DFT results

LaSc3As4 (Cmmm) was studied in r²SCAN, where its density of states within about 0.2 eV of the Fermi level equals 0.099 states/eV per atom.